Simulation summary

According to r2SCAN+rVV10, Sc,P-codoped polar orthorhombic HfO2 (Pca2₁) with 9.38% Sc and 9.38% P on the cation sites (0 GPa, Hf26Sc3P3O64 quasirandom supercell, single configuration, single domain, 1-axis on the long axis, 3-axis on the polarization vector as defined from cubic fluorite) (remark: not checked against measurements) has an e31 of -2.13 C/m², an e32 of -1.89 C/m², an e15 of -0.27 C/m² and an e24 of 0.64 C/m².
According to GGA-PBEsol, polar orthorhombic (Pca21) ZrO2 with Tm on 12.5% of the cation sites and compensating vacancies on 3.12% of the O sites (stress-free, one quasi-random Zr28Tm4O62 cell, single domain, axis 1 the long one and 3 along the polarization as counted from fluorite) (remark: not checked against measurements) has an e31 of 0.36 C/m², an e32 of -1.13 C/m², an e15 of -0.01 C/m² and an e24 of 1.05 C/m².
At the GGA-PBEsol level, polar orthorhombic (Pca21) Hf0.5Zr0.5O2 with Ba on 6.25% of the cation sites and compensating vacancies on 3.12% of the O sites (single-domain (001) epitaxial film at -2% in-plane biaxial strain, single Hf15Zr15Ba2O62 SQS, 1 ∥ long axis, 3 ∥ polarization defined relative to the fluorite phase) (remark: not checked against measurements) shows an e31 of -0.84 C/m², an e32 of -1.96 C/m², an e15 of -0.08 C/m² and an e24 of 0.63 C/m².
At the GGA-PBEsol level, ZrO2 in the polar orthorhombic (Pca2₁) phase with anion-site N (3.12%) and compensating vacancies on 1.56% of the O sites (Zr32O61N2 supercell, -2% biaxial strain in the (001) film plane, monodomain, long axis in direction 1 and fluorite-referenced polarization in direction 3) (remark: not checked against measurements) shows an e31 of -0.50 C/m², an e32 of -1.68 C/m², an e15 of 0.01 C/m² and an e24 of 0.87 C/m².
At the r2SCAN+rVV10 level, La,P-codoped polar orthorhombic Hf0.5Zr0.5O2 (Pca2₁) with 6.25% La and 6.25% P on the cation sites (0 GPa, Hf14Zr14La2P2O64 quasirandom supercell, single configuration, single domain, 1-axis on the long axis, 3-axis on the polarization vector as defined from cubic fluorite) (remark: not checked against measurements; the polar phase is strongly distorted; a more distorted form of the stress-free polar phase is lower) shows an e31 of -0.03 C/m², an e32 of -5.06 C/m², an e15 of 0.33 C/m² and an e24 of 0.28 C/m².
According to GGA-PBEsol, wurtzite Al0.67Sc0.33N alloyed with Be at 8.33% of the metal sites and O at 8.33% of the non-metal sites (zero pressure, one Al28Sc16Be4N44O4 SQS, single-domain state) (remark: not checked against measurements) has an e31 of -0.59 C/m², an e15 of -0.16 C/m² and a clamped-film piezoelectric coefficient e31,f of -2.39 C/m².
According to r2SCAN+rVV10, wurtzite GaN with Li on 12.5% of the cation sites and Nb on 12.5% of the cation sites (stress-free, one quasi-random Ga36Li6Nb6N48 cell, single domain) (remark: not checked against measurements; the gap is narrow, which makes responses unsure) has an e31 of -0.60 C/m², an e15 of -0.20 C/m² and a clamped-film piezoelectric coefficient e31,f of -0.56 C/m².
At the LDA level, w-GaN:B with B at 16.7% of cation sites ((0001) film, +1% biaxial strain, one Ga40B8N48 SQS, single-domain) (remark: not checked against measurements; linear only in small strains) shows an e31 of -0.24 C/m², an e15 of -0.14 C/m² and a clamped-film piezoelectric coefficient e31,f of -0.37 C/m².
According to HSE, polar orthorhombic Hf0.5Zr0.5O2 containing Ge on 6.25% of cation sites and uncompensated V_O on 3.12% of O sites (0 GPa, Hf15Zr15Ge2O62 quasirandom supercell, single configuration, single domain, 1-axis on the long axis, 3-axis on the polarization vector as defined from cubic fluorite) (remark: not checked against measurements) has an e31 of -1.95 C/m², an e32 of -1.61 C/m², an e15 of -0.40 C/m² and an e24 of 0.50 C/m².
According to r²SCAN, polar orthorhombic (Pca21) ZrO2 with Al on 6.25% of the cation sites and Ta on 6.25% of the cation sites ((001) film at -2% biaxial strain, one quasi-random Zr28Al2Ta2O64 cell, single domain, axis 1 the long one and 3 along the polarization as counted from fluorite) (remark: not checked against measurements) has an e31 of -1.69 C/m², an e32 of -2.13 C/m², an e15 of -0.30 C/m² and an e24 of 0.66 C/m².
According to GGA-PBEsol, polar orthorhombic (Pca21) HfO2 with Sc on 6.25% of the cation sites and compensating vacancies on 1.56% of the O sites (single-domain (111) epitaxial film at +3% in-plane biaxial strain, single Hf30Sc2O63 SQS, 1 ∥ long axis, 3 ∥ polarization defined relative to the fluorite phase) (remark: not checked against measurements) has an e31 of -4.01 C/m², an e32 of -2.43 C/m², an e15 of -0.60 C/m² and an e24 of 0.71 C/m².
At the LDA level, wurtzite AlN with Ca on 16.7% of the cation sites and Si on 16.7% of the cation sites ((0001) film at -2% biaxial strain, one quasi-random Al32Ca8Si8N48 cell, single domain) (remark: not checked against measurements) shows an e31 of -0.75 C/m², an e15 of -0.56 C/m² and a clamped-film piezoelectric coefficient e31,f of -1.08 C/m².